Simulation summary

crystal	system	theory	remark	mean H-O ICOHP (added H bonded to 1 O) [eV]	mean H-O bond order ICOBI (added H bonded to 1 O)
initially clean Cu2O(111) with 7.3 adsorbed HCl molecules per nm²	surface area of 1.24 nm² per cell	r2SCAN+rVV10	a rebuilt layer, which a real surface needn't reach; from a provisional projection	-9.00	0.73
initially clean rutile GeO2(110) with 2.8 adsorbed HBr molecules per nm²	surface area of 1.07 nm² per cell	r2SCAN+rVV10	from a provisional projection; sensitive to the slab's thickness	-8.71	0.71
initially clean rutile SnO2(110) with 0.8 adsorbed HF molecules per nm²	surface area of 1.29 nm² per cell	r2SCAN+rVV10	from a provisional projection; sensitive to the slab's thickness	-9.20	0.75